Calculated properties

## w-aluminium nitride, vanadium at the aluminum position, charge 0, spin 1, about C3v symmetry, nucleus: N with 3 Al at 1.88 Å and 1 V at 2.01 Å, 2.01 Å from the atom with the most spin
DD-PBE0 on HSE06 geometries results
isotropic part of the nitrogen-14 hyperfine tensor: -2.88 MHz
¹⁴N anisotropic hyperfine constant b (A∥ = a + 2b): -0.44 MHz
e²Qq/h (¹⁴N): 0.00 MHz
Voronoi spin population of the atom: 0.026 electrons